First-principles data

## ordered Ba0.5Ca0.5Pd5 in Pmmm, #47, neutral Ba interstitial (Ba_i), 24-atom supercell, referenced to the pure elements
revTPSS results
remark: doubtful: it includes the strain energy of another functional's geometry
defect formation enthalpy ΔH_f: 1.30 eV

## CuCoF6 in C2/m, #12, Ag substitutional on Cu (AgCu), substituted fraction x = 1/4
BEEF-vdW results
remark: doubtful: the cells may be in different spin or electronic states, so their differences needn't come from the stated change
M_tot per cell: 16.02 Bohr magnetons

## ScZr2In3 in Cmmm
GGA-PBEsol results
volume per atom: 21.3 Å^3/atom

## In4Ga3As3Sb4 in P1, Cd substituting for In (site 1 of 4), 1 in 8
HSE results
theoretical energy gap between occupied and unoccupied states: 0.000 eV

## TiZnO3 in Cmc2_1, #36, (010) slab, thickness t = 20.5 Å
r²SCAN results
specific surface energy: 0.61 J m⁻²

## Sn4Si4CGe7 in P1, In substituting for Si (site 4 of 4), 1 in 8
optB88-vdW results
ΔE_sub: 0.34 eV

## HfAu in P4/nmm, #129, (001) slab, thickness t = 18.8 Å
GGA-PBEsol results
theoretical band gap: 0.00 eV

## YAgSnTe3 in P21/m
GGA-PBEsol results
remark: without LO-TO splitting
top zone-centre optical mode: 169 1/cm

## ordered Mg0.125Cd0.75Zn0.125Se in I-4m2, #119, neutral antisite Zn on the Cd sublattice (ZnCd), 32-atom supercell, referenced to the pure elements
WC results
remark: doubtful: it includes the strain energy of another functional's geometry
defect formation enthalpy ΔH_f: 0.01 eV

## GaNaSi in P6_3/mmc, #194
SevenNet-0 (machine-learned potential) results
remark: without LO-TO splitting
top zone-centre optical mode: 318 1/cm

## RhIr3 in P4/mmm, #123, Ni substitutional on Ir (NiIr) (next to 12 Ir), substituted fraction x = 1/24
GGA-PBEsol results
ΔE_sub: 0.14 eV

## W5Ti3 in C2/m, #12, neutral antisite Ti on the W sublattice (TiW) (next to 2 Ti and 6 W), 24-atom supercell
HISS results
average DOS within approximately ±0.4 eV of the Fermi level: 0.688 states/eV per atom

## U2Cs2O7 in C2/m, #12, neutral O interstitial (O_i), 33-atom supercell, referenced to the pure elements
r²SCAN results
remark: doubtful: it includes the strain energy of another functional's geometry
defect formation enthalpy ΔH_f: 0.93 eV

## AlInO3 in Pnma, #62, (100) slab, thickness t = 7.9 Å
HSE results
VBM depth below vacuum: 7.65 eV

## CoBa2N2, (001) thin film, roughly 13 angstroms thick, using the ordered phase's crystallographic axes
LDA results
magnetic moment: 0.20 μ_B/atom

## Al3Ga2In2P7 in P1, #1, neutral antisite P on the In sublattice (PIn) (site 1 of 2), 28-atom supercell
r²SCAN results
average outward displacement of the defect's nearest neighbors: -0.083 Å
maximum change in position of a host atom: 0.302 Å